According to rev-vdW-DF2, atomic H adsorbed on Ru(10-15) precovered with 1.8 PhEt per nm² (1.69 nm² cell, PhEt: ethylbenzene) has a shortest bond from adsorbate H to surface Ru of 1.80 Å.